Calculated properties

GW (G₀W₀@PBE) predicts that ZrPCl in P3m1 (+0.8% biaxial strain in the (0001) plane) has a calculated band gap of 2.41 eV. DFT (LDA) predicts that SiSn in Pmma, orthorhombic (-3% strain along the [010] axis, no transverse cell relaxation) (remark: doubtful: the k-mesh, or the interpolation on it, may be too coarse) has a lowest optical phonon at the zone centre (negative if imaginary) of -46.00 cm⁻¹. DFT-PBE gives Sc$_3$InAlN$_5$ in Imm2, orthorhombic (under biaxial strain of +0.75% in the (001) plane) a calculated band gap of 1.10 eV. rev-vdW-DF2 gives Zr$_3$Ti$_2$N$_5$ in C2/m, monoclinic a density of states within about 0.2 eV of the Fermi level of 0.407 states/eV per atom. PET-OMat-S (machine-learned potential) predicts that Pt3Au in Pm-3m has a lowest optical phonon at the zone centre (negative if imaginary) of 104.1 cm⁻¹. DFT-PBEsol predicts that rock-salt TaC has a lattice constant a of 4.444 Å, a density of 14.61 g/cm³, a mean distance to the nearest neighbour of 2.222 Å, a shortest distance from C to its first shell of neighbours of 2.222 Å and a longest distance from C to its first shell of neighbours of 2.222 Å. As measured, it has a = 4.45 Å and a density of 14.5 g/cm³ (NaCl type, X-ray density). DFT (LDA) predicts that InBSeF4 in F-43m has an energy of formation of -2.10 eV/atom. DFT-PBE predicts that HfVN$_2$ in P$\bar{6}$m2, hexagonal has a density of 10.39 g/cm³, a mean distance to the nearest neighbour of 2.152 Å, a lattice constant a of 2.976 Å, a lattice constant c of 5.366 Å and a mean distance from the V site to its 6 nearest neighbours of 2.123 Å. DFT (LDA) gives TaNbBi2O10 in Pm a density of states within about 0.4 eV of the Fermi level of 0.195 states/eV per atom. DFT-PBEsol gives Ni4FeRu3 in R-3m (at 7.5 GPa) a density of states within about 0.2 eV of the Fermi level of 1.440 states/eV per atom, a spin polarisation near the Fermi level of -13.36 % and a largest spin moment on one atom of 2.437 μB. DFT-PBEsol predicts that InScO$_3$ in C2/m, monoclinic (at 10 GPa) (remark: without LO-TO splitting) has a top optical phonon of 704 cm-1. MACE-MPA-0 (machine-learned potential) predicts that TiGeO$_4$ in Cmmm, orthorhombic (at 5 GPa) has a volume of 10.0 Å³/atom. MEAM (force field) predicts that Co$_2$Pd in P$\bar{3}$m1, trigonal (ε_[0001] = -1.5%, uniaxial) has a volume of 12.4 Å³/atom. DFT (LDA) predicts that WMoN2 in P3m1 (-1.5% biaxial strain in the (10-10) plane) has a volume of 11.3 Å³/atom. HSE06@PBE predicts that calcite-type GaBO$_3$ (under biaxial strain of +3% in the (10$\bar{1}$0) plane) has a calculated smallest direct gap of 5.510 eV. DFT-PBE gives Ti$_2$MoPt in Fm$\bar{3}$m, cubic a density of states within about 0.2 eV of the Fermi level of 0.380 states/eV per atom, a mean Fermi velocity of 3.439 10⁵ m/s, a shear modulus (Hill average) of 88.93 GPa, a Young's modulus (Hill average) of 231.4 GPa, an elastic constant C11 of 345.5 GPa and an elastic constant C12 of 118.2 GPa. MACE-MPA-0 (machine-learned potential) predicts that FeNiC$_2$O$_6$ in R$\bar{3}$, rhombohedral (remark: not the ground state) has an elastic constant C44 of 34.72 GPa. DFT-r2SCAN gives W$_2$MoO$_9$ in P$\bar{3}$m1, trigonal (ε_[0001] = +1.5%, uniaxial) a mean transverse strain of -0.547 %. DFT (LDA) gives Li$_3$Bi in P6$_3$/mmc, hexagonal (+2.4% strain along the [11$\bar{2}$0] axis, no transverse cell relaxation) an energy relative to the unstrained cell of 2.387 meV/atom and a uniaxial stress, positive in tension of 1.654 GPa. SevenNet-l3i5 (machine-learned potential) predicts that VCd2Ge in P4/mmm has a lowest optical phonon at the zone centre (negative if imaginary) of 53.54 cm⁻¹. DFT-PBEsol gives Ni2PBr in P3m1 (on the lattice of Ni2PCl) a mean distance to the nearest neighbour of 2.137 Å and a mean distance from the Br site to its 4 nearest neighbours of 2.338 Å. DFT-PBEsol gives Li2SnWO6 in R3 a volume of 10.4 Å³/atom. DFT-PBEsol gives MnGeO$_3$ in R3c, rhombohedral an energy of formation of -1.55 eV/atom. DFT-PBE predicts that GeSi2N4 in P21/m (-3% biaxial strain in the (001) plane) has a calculated smallest direct gap of 3.772 eV. PBE+U gives LiCoP2O7 in P1 a net moment of 0.00 μB/atom. DFT-r2SCAN predicts that NaBaTiBiO6 in F-43m, No. 216 (at 6 GPa) has a volume of 12.8 Å³/atom. DFT-PBE gives Co$_2$PtSi$_6$ in Immm, orthorhombic (remark: doubtful: it includes the strain energy of another functional's geometry) an energy of formation of -0.45 eV/atom. PET-OMat-S (machine-learned potential) gives Zn2SeTe in P3m1 (+0.75% biaxial strain in the (11-20) plane) (remark: without LO-TO splitting) a top optical phonon of 191 cm-1. CHGNet 0.3.0 (machine-learned potential) gives a sheet of Mo2SeS3 (-0.8% biaxial strain in its plane) a lowest optical phonon at the zone centre (negative if imaginary) of 125.2 cm⁻¹. DFT-r2SCAN gives cubic KCdF3 in Pm-3m a longitudinal speed of sound in a polycrystal of 4.879 km/s, a transverse speed of sound in a polycrystal of 2.417 km/s and an elastic Debye temperature of 314.9 K. RPBE gives cubic CaTiO3 in Pm-3m a calculated band gap of 1.95 eV. In experiments on CaTiO3 (perovskite), the band gap is 3.5 eV (approximate value). DFT-PBE predicts that NbSi$_6$C$_5$Ge$_2$ in R3m, rhombohedral (remark: doubtful: it includes the strain energy of another functional's geometry) has an energy of formation of 0.14 eV/atom.